According to HSE06 hybrid DFT, orthorhombic SnCaSSe [Pmm2, orthorhombic] has a ρ of 4.355 g cm⁻³, a mean NN distance of 2.841 Å, a length of lattice vector a of 4.142 Å, a length of lattice vector b of 5.885 Å, a lattice parameter c of 4.220 Å and an average Ca-site bond length (6 nearest neighbors) of 2.954 Å.

At the MGGAC level, monoclinic BaSiSe3 [C2/m, monoclinic] shows a calculated Eg^dir of 3.298 eV.

According to r2SCAN meta-GGA, Fe2Zn2OSe3 [C222] has a calculated band-gap energy of 0.4 eV.

According to r2SCAN meta-GGA, Y4Ti4SiGe3 [I4mm] has a formation enthalpy of -0.8 eV atom⁻¹.

According to DFT (PBEsol), hexagonal AlAgO2 [P63/mmc, hexagonal] has a lowest q = 0 optical phonon frequency ν_opt (minus sign if imaginary) of 48.65 cm-1, a mean phonon thermal conductivity κph at a temperature of 300 K of 41.58 W m-1 K-1, a lattice thermal conductivity perpendicular to the c axis at 300 K of 45.35 W m-1 K-1, a c-axis lattice thermal conductivity at 300 K of 34.03 W m-1 K-1 and an average lattice thermal conductivity of the isotopically pure crystal at 300 K of 42.12 W m-1 K-1.

According to SevenNet-0 (machine-learned potential), CoIrPt8 [P4/m] has an aggregate shear-wave velocity VS of 1.544 km s⁻¹ and an elastic Debye temperature θD of 210.0 K.

At the r²SCAN+SOC level, WCu3 [Pm-3m] shows a net spin moment of 0.3 μ_B/atom.

At the DFT (PBEsol) level, Pt2CuAl3 [P4/mmm] shows a V/N of 14 Å³/atom.

At the r²SCAN+SOC level, In2Ga3AsBi4 [R3m] shows a calculated band-gap energy of 0.0 eV.

At the HSE06@PBE level, hexagonal SrNaP [P-62m, hexagonal] (on the lattice of NaBaP) shows a calculated Eg^dir of 1.724 eV.

According to DFT (PBEsol), rhombohedral Mg3RbCs2H9 [R-3m, rhombohedral] has a V/N of 16 Å³/atom.

According to DFT (PBEsol), rhombohedral MoNaO2 [R-3m, rhombohedral] has a lowest q = 0 optical phonon frequency ν_opt (minus sign if imaginary) of 191.5 cm-1.

According to PET-OMAD-S (machine-learned potential), hexagonal Al3ZnSc2 [P63/mmc, hexagonal] has a VRH shear modulus G of 55.32 GPa, a VRH Young's modulus of 135.6 GPa, a C11 of 163.9 GPa, a C12 of 39.10 GPa, a C13 of 47.61 GPa and a C33 of 146.1 GPa.

According to r2SCAN meta-GGA, cubic AlAuYLi [F-43m, cubic] has an electron effective mass m* of 0.51 m0.

According to DFT (PBEsol), tetragonal AlIn4P5 [I-4m2, tetragonal] (remark: doubtful) has an average electronic part of the relative permittivity of 10.76 and a n_avg (long-wavelength limit, mean over directions) of 3.281.

According to DFT-LDA, MgTaRu2 [P4/mmm] has a V/N of 15 Å³/atom.

According to r2SCAN meta-GGA, monoclinic PbZnNa2SeS3 [Cm, monoclinic] (remark: doubtful) has a direction-averaged hole mass mh (harmonic mean) of 1.452 m0.

At the r²SCAN-L level, orthorhombic Sc2Si3 [Imm2, orthorhombic] (on the lattice of Y2Si3) shows a D(E) averaged from about 0.2 eV below to about 0.2 eV above EF of 0.404 states/eV per atom.

At the r2SCAN meta-GGA level, trigonal AlAgSe2 [P3m1, trigonal] (+1.5% uniaxial strain along [1-100], other dimensions held) shows a lowest q = 0 optical phonon frequency ν_opt (minus sign if imaginary) of 38.13 cm-1.

According to r2SCAN meta-GGA, orthorhombic BeNa2S2 [Ibam, orthorhombic] has a static k value of 9.

At the HSE06 hybrid DFT level, ScCuO2 [P-421m] shows a calculated band-gap energy of 2.4 eV. Experiment gives ScCuO2 (phase not stated) a band gap of 3.5 eV.

According to r2SCAN meta-GGA, rhombohedral AuYS2 [R-3m, rhombohedral] has a V/N of 27 Å³/atom.

According to BEEF-vdW, orthorhombic V3CN2 [Ima2, orthorhombic] has a D(E) averaged from about 0.4 eV below to about 0.4 eV above EF of 0.331 states/eV per atom.

According to HSE06 hybrid DFT, monoclinic In4Na2I3Cl3 [C2, monoclinic] (remark: doubtful: it includes the strain energy of another functional's geometry) has a NaIn2I3–NaIn2Cl3 mixing energy (Immm endmembers as reference) of -2.973 meV per atom.